DFT results

formula	symmetry	case	theory	remark	theoretical E<sub>gap</sub> [eV]
HfZrAg8	C2/m	+2.4% uniaxial strain along [100]	HSE	-	0.0
platinum(II) fluoride	P4<sub>2</sub>/mnm, #136	-	PBEsol+SOC	doubtful: a missing or small moment may come from starting with too little spin, or none	0.0
Re3Cr2	P4/mmm	-	WC	-	0.0
TlPbGeO3F	P-6m2	at 10 GPa	HSE	-	2.7
Ba3Sr3Pb2SbGe3	C2	-2% biaxial strain in the (010) plane	HSE	-	0.0
Ni2Cu4Al	R3m	-2.4% biaxial strain in the (0001) plane, other dimensions held	HSE	-	0.0
Zr<sub>2</sub>Nb<sub>2</sub>Ge<sub>3</sub>	C2/m, #12	+2.25% biaxial strain in the (001) plane, other dimensions held	BEEF-vdW	-	0.0
Sc2Ga4AlInO12	C2	+2% uniaxial strain along [100], other dimensions held	HSE	-	4.4
InSc<sub>3</sub>N<sub>4</sub>	R3m, #160	+1.2% biaxial strain in the (0001) plane	evGW0@r2SCAN	-	2.6
C<sub>4</sub>H<sub>8</sub>N<sub>3</sub>O<sub>4</sub>As	P1, #1	-	B3PW91	-	5.0
Mo<sub>2</sub>NbSnS<sub>8</sub>	Amm2, #38	-2.4% uniaxial strain along [001], other dimensions held	HSE06+D3(BJ)	-	0.0
Hf<sub>6</sub>SiAs<sub>2</sub>	P3, #143	-	HSE	-	0.0
B<sub>2</sub>SbAs	Cm, #8	+3% uniaxial strain along [100], other dimensions held	HSE	-	1.2
NiAg<sub>3</sub>O<sub>6</sub>	Cmmm, #65	-	PBEsol+DMFT	-	0.0
La<sub>2</sub>Hf<sub>2</sub>SiO<sub>9</sub>	C2/m, #12	-	evGW@r2SCAN	-	7.6
Al<sub>2</sub>PAs	I-42d, #122	-	HSE	-	2.2
Pb3TaSn2O9	P-3m1	-	GGA-PBEsol	-	0.0
HfTa2C	Cmmm	+2% uniaxial strain along [100]	r²SCAN	-	0.0
C12H4Cl4S4	P21/c	at 3 GPa	HSE06+D3(BJ)	-	3.2
Pt<sub>5</sub>PdS<sub>12</sub>	C2/m, #12	-0.8% uniaxial strain along [100]	CAM-B3LYP	-	3.7
YHfPt2	P4/mmm	-	MS2	-	0.0
TiSiGe	Amm2, #38	-0.75% biaxial strain in the (010) plane	HISS	-	0.0
MgCdCo<sub>2</sub>O<sub>4</sub>	Cmmm, #65	-	HSE	doubtful	2.6
Y3Zn2Ga	P-3m1	-	HSEsol	-	0.0